| Formula | Space group | Theory | Calculated band gap [eV] |
|---|---|---|---|
| CdPb3F8 | Pm-3m | HSE | 5.64 |
| YSc3O6 | P21/m | HSE | 4.27 |